Computed values

r²SCAN run on half-Heusler lithium zinc nitride finished: shear modulus = 95 GPa, Young's modulus = 229 GPa
r²SCAN run on Ru7Ta in P-6m2 finished: shear modulus = 162.4 GPa, Young's modulus = 415 GPa
r²SCAN run on Co5Ir3 in C2/c finished: shear modulus = 115 GPa, Young's modulus = 301 GPa
r²SCAN run on Pd5Se2 in C2/c finished: shear modulus = 26 GPa, Young's modulus = 72 GPa